crystal  space group  case  method  mean isomer shift against Ir metal [mm/s]
Ir4TiCa2Ge3  P-4m2  193Ir Mössbauer spectrum  r²SCAN  0.49